Within r2SCAN+rVV10//rev-vdW-DF2, the surface reaction CH$_{3}$CC_ads → CH$_{2}$CC_ads + H_ads on single-crystal Ni(111) (remark: not checked against measurements) is found to have a reaction energy (each species adsorbed separately) of 0.13 eV. Within r2SCAN, a near-interface Si dangling bond with three O back-bonds at SiO$_{2}$/Si-strained Si$_{0.5}$Ge$_{0.5}$(001) (3.6 Å into the amorphous SiO2 from interface 2, total charge 0, reaction: Si• + HF → Si-F + H) (remark: one path at one site in one model; the released atom ends up bonded, not free; not checked against measurements) is found to have an energy of the initial state relative to the neutral dangling bond alone and HF in the gas of -0.45 eV and a reaction energy from separated reactants to separated products of -1.05 eV. A Zn atom (bonded to 5 O; 3.76 Å from the defect) at an O vacancy (charge 0; the missing O was bonded to 2 In and 1 Zn; nearest metals In at 1.6 Å, In at 1.7 Å, Zn at 2.2 Å, Ga at 3.2 Å and Zn at 3.3 Å) in low-density a-InGaZnO$_{4}$ model with ρ = 5.24 g·cm⁻³ was studied in r2SCAN (remark: not checked against measurements; a learned potential made the glass; with the core hole its sign may differ), where its initial-state Zn 1s binding-energy shift (relative to its element's mean in the defect-free film) equals 0.04 eV and its initial-state Zn 1s binding-energy shift (relative to the same atom without the defect) equals -0.09 eV. The reaction RuCp2 → Ru(C5H5)* + C5H5* (dissociative adsorption) on bare Rh(111) facet (0.99 nm² cell) was studied in RPBE//r2SCAN+rVV10 (remark: r2SCAN+rVV10 missed its lab check on barriers; a barrierless path may exist; a higher saddle may lie on the way; a lower path may exist; crowded by its periodic images; its electronic state is in doubt; r2SCAN+rVV10's magnetism here may be an artefact; the saddle covers only a later part of the step; the saddle may be that of another motion), where its activation barrier (from the start of the path) equals 0.04 eV, its transition-state energy (relative to the separated reactants) equals 0.78 eV, its reverse barrier equals 0.93 eV and its overall barrier (largest rise from any state to a later one) equals 0.78 eV. Within r2SCAN, substitutional As on the Si site at the Si-terminated CoSi$_{2}$(111)/Ti(0001) coincidence interface (one solute atom per 0.86 nm², matched at 7:12 surface cells, rotated by 10.9°, Ti strained by -2.2% and -2.2%) (remark: not checked against measurements; an idealized interface, with no sites tried inside the Ti; the partner has distorted; the fracture surfaces are metastable; the host has moments that may be an artifact; the interface was relaxed in a higher electronic state; the conductor would break within itself first) is found to have a free-surface segregation energy from a substitutional site in bulk CoSi2 (negative if bound) (solute on the CoSi2 fracture surface) of -1.47 eV. Chromium on the hafnium site (Cr$_{\mathrm{Hf}}$) in monoclinic HfO$_{2}$ (in its lowest form at each charge) was studied in HSE06 (remark: not checked against measurements), where its relaxation volume (charge 0) equals -4.3 Å³. the aqueous cleavage of the Si-Si bond of SiH2(OH)-SiH2BH3⁻ (a cluster model of boron-doped silicon) by F⁻ (3 further explicit waters, etchant at 1 mol/L, associative path) was studied in LC-ωPBE-D3(BJ)/SMD//B3LYP-D4 (remark: this method missed its lab check; continuum solvation is poor at so high a charge), where its Gibbs energy of the reactant complex relative to the separated reactants (25 °C) equals 34.6 kJ/mol, its Gibbs energy of the first transition state relative to the separated reactants (Si-F forms, 25 °C) equals 79.9 kJ/mol, its Gibbs energy of the intermediate relative to the separated reactants (adduct, 25 °C) equals 59.7 kJ/mol, its Gibbs energy of the second transition state relative to the separated reactants (Si-Si breaks and 2 H transfers, 25 °C) equals 147.4 kJ/mol and its Gibbs energy of the product complex relative to the separated reactants (25 °C) equals -46.3 kJ/mol. Within harmonic transition-state theory on r2SCAN+rVV10//rev-vdW-DF2, the reaction (Cp)* → CHCHCHCHCH* on W(110) (remark: the same calculation in rev-vdW-DF2 missed its lab check on barriers) is found to have a log10 of the forward rate constant in s⁻¹ (200 °C) of 8.3, a log10 of the forward rate constant in s⁻¹ (300 °C) of 9.1, a log10 of the forward rate constant in s⁻¹ (400 °C) of 9.7 and a log10 of the backward rate constant in s⁻¹ (300 °C) of 0.7. Within PBEsol ΔSCF on r2SCAN geometries, an arsenic–gallium defect pair (As$_{\mathrm{N}}$–Ga$_{\mathrm{i}}$) in α-GaN (charge +1, atom: As with 5 Ga at 2.30 to 2.43 Å, part of the defect) (remark: such values missed their lab check) is found to have a core-level As 3d binding-energy shift (relative to As on Ga's site at charge +2) of -3.85 eV. Within HSE06 + Boltzmann transport with a constant mean free path, HfNiAl in P-62m, No. 189 (r2SCAN structure) (remark: not checked against measurements) is found to have a transverse orbital magnetoresistance Δρ/ρ (averaged over three axes, with field times mean free path at 100 T nm) of 1.5 %, a transverse orbital magnetoresistance Δρ/ρ (averaged over three axes, with field times mean free path at 1000 T nm) of 52 %, a longitudinal orbital magnetoresistance Δρ/ρ (averaged over three axes, with field times mean free path at 100 T nm) of 0.57 % and a longitudinal orbital magnetoresistance Δρ/ρ (averaged over three axes, with field times mean free path at 1000 T nm) of 16 %. Within LDA, cation–anion co-doped tetragonal Hf$_{0.5}$Zr$_{0.5}$O$_{2}$ (P42/nmc) with V on 6.25% of cation sites and N on 3.12% of anion sites (stress-free, one quasi-random Hf15Zr15V2O62N2 cell) (remark: not checked against measurements) is found to have a calculated band gap (counting any defect levels) of 2.57 eV. Within rev-vdW-DF2, SiFI on the Ru/Si-terminated CsCl-type RuSi(110) surface (remark: this method missed its lab check) is found to have a formation energy (against HF(g), SiH4(g), HI(g) and H2(g)) of -3.06 eV. pseudomorphic Ru on clean ZrN(100) (1 monolayer) was studied in r2SCAN+rVV10, where its work function equals 3.45 eV, its shortest distance from the first layer to substrate N equals 1.98 Å, its Bader charge per atom of the first layer equals -0.40 e, its magnitude of the top layer's Hirshfeld spin moment per atom equals 0.00 μB and its top layer's d-band centre relative to the Fermi level equals -0.90 eV. The reaction Al(C2H5)* + F* + C2H6(g) → Al(C2H5)2* + HF(g) at a top Al atom (originally bonded to 3 F and 3 O) on (0001) surface of fluorinated α-Al$_{2}$O$_{3}$, 10.2 F atoms/nm² (in a rebuilt form of the surface, 1.37 nm² cell) was studied in HSE06-D3(BJ)//r2SCAN+rVV10 (remark: not checked against measurements; a state may be metastable; the starting site has a lower form; the surface has many rebuilt forms, and lower ones may exist), where its reaction energy of the ligand's uptake equals 2.87 eV. Within r2SCAN, an O atom (bonded to 2 In, 1 Ga and 1 Zn; 3.08 Å from the defect) at an O vacancy (charge 0; the missing O was bonded to 1 Ga and 2 Zn; nearest metals Ga at 1.6 Å, Zn at 1.7 Å, Zn at 1.7 Å, Zn at 3.0 Å and Zn at 3.2 Å) in amorphous In-Ga-Zn oxide (In:Ga:Zn = 5:1:3) (remark: such values missed their lab check; a learned potential made the glass) is found to have a quadrupole coupling C_Q of ¹⁷O of 1.88 MHz and a field-gradient asymmetry η of 0.64. the elementary step CH$_{3}$CH(CH$_{3}$)O* + * → CH$_{3}$C(CH$_{3}$)O* + H* on Al$_{3}$Ti(110) with Al termination was studied in harmonic transition-state theory on rev-vdW-DF2 (remark: this method missed its lab check on barriers), where its log10 of the forward rate constant in s⁻¹ (200 °C) equals -1.7, its log10 of the forward rate constant in s⁻¹ (300 °C) equals 0.9, its log10 of the forward rate constant in s⁻¹ (400 °C) equals 2.8 and its log10 of the backward rate constant in s⁻¹ (300 °C, per site at unit coverages) equals 8.5. Within LAK on r2SCAN geometries, a Ga atom (neighbours O at 1.88, 1.89, 1.90, 1.95 and 2.01 Å; nearest metal Ga at 2.83 Å; 4.64 Å from the defect) at interstitial H (charge 0; as a hydroxyl; nearest metals Ga at 2.1 Å, Ga at 2.4 Å, In at 2.7 Å, Ga at 2.7 Å and Ga at 3.3 Å) in In-Ga-O in the amorphous phase (In:Ga at. ratio 1:5) (remark: a learned potential made the glass; this form is never the stable one in HSE06) is found to have a net s spin on the atom (in its PAW sphere) of 0.005 electrons, a net p spin on the atom (in its PAW sphere) of 0.004 electrons and a net d spin on the atom (in its PAW sphere) of 0.002 electrons. B on Si's site at the Si core of the basal 30° Shockley partial in SiC in P63mc (4H polytype, Burgers vector 1/3⟨1-100⟩, line along ⟨11-20⟩, glide plane (0001), core structure: glide set, with its core atoms paired along the line, one defect per 12.3 Å of line) was studied in dielectric-dependent r2SCAN hybrid on r2SCAN geometries (remark: the same calculation in r2SCAN missed its lab check in Si), where its binding energy to the dislocation (positive if they attract, Fermi level at mid-gap, charge +1 at the core and -1 in the bulk) equals 1.19 eV. Within LC-ωPBE-D3(BJ)/SMD//B3LYP-D4 with no outer waters, the aqueous conversion of [Hf(OH)2(H2O)6]²⁺ (dodecahedral, singlet) to [Hf(OH)2(H2O)5]²⁺ (pentagonal bipyramidal, singlet) (balanced by liquid water) (remark: not checked against measurements) is found to have a standard Gibbs energy change at 25 °C of -16.7 kJ/mol. Within r2SCAN, an O atom (bonded to 3 Ga at 1.88 to 1.92 Å) (the lower in coupling of 2 such) in a-Ga$_{2}$O$_{3}$ (defect-free, quenched sample 2) (remark: such values missed their lab check; a learned potential made the glass) is found to have a quadrupole coupling C_Q of ¹⁷O of 5.24 MHz and a field-gradient asymmetry η of 0.55. Within rev-vdW-DF2, the reaction Ru(C6H6)(chd)* → Ru(cyclo[CH2CHCHCHCHCH])(C6H6)* + H* on Ru(0001) precovered with 3.8 NH per nm² (1.59 nm² cell, chd: 1,3-cyclohexadiene) is found to have a C-H distance in the transition state (breaking bond) of 1.60 Å, a magnitude of the transition state's imaginary frequency (rigid slab) of 919 cm-1, a net Bader charge on the adsorbate in the transition state of -0.15 e and a zero-point correction to the forward barrier of -0.11 eV. Within LAK + Boltzmann transport with a constant mean free path, Ni$_{2}$AuSn$_{4}$ in R-3m, No. 166 (r2SCAN structure) (remark: the same calculation in r2SCAN missed its lab check; the mean Hall coefficient's sign depends on the scattering that is assumed; so anisotropic that a polycrystal's value can lie far from the mean) is found to have an ordinary weak-field Hall coefficient at 295 K (negative if electron-like) (field along a) of -0.290 ×10⁻¹⁰ m³/C, an ordinary weak-field Hall coefficient at 295 K (negative if electron-like) (field along c) of 1.41 ×10⁻¹⁰ m³/C and an ordinary weak-field Hall coefficient at 295 K (negative if electron-like) (averaged over directions) of 0.277 ×10⁻¹⁰ m³/C. Within HSE06, copper on the gallium site (Cu$_{\mathrm{Ga}}$) in CuAu-I ordered InGaAs$_{2}$ in P-4m2, No. 115 (an ordered alloy, in its lowest form at each charge) (remark: a charge isn't stable at this strain; not checked against measurements) is found to have a change in formation energy at +2% biaxial strain in the (001) plane (charge -2, Fermi level at the valence band top) of 58 meV. Within r2SCAN+rVV10 on rescaled rev-vdW-DF2 geometries, an interstitial F atom beneath the tetragonal WSi$_{2}$(112) surface with Si termination (1.2 F atoms/nm², most stable site 2.15 to 4.3 Å deep) (remark: the same calculation in rev-vdW-DF2 missed its lab check on pure metals; metastable, as a structure with a displaced host atom lies lower) is found to have an absorption energy (F taken from gaseous HF minus ½ H2, negative if exothermic) of 4.67 eV and an energy relative to F on the surface of 6.68 eV.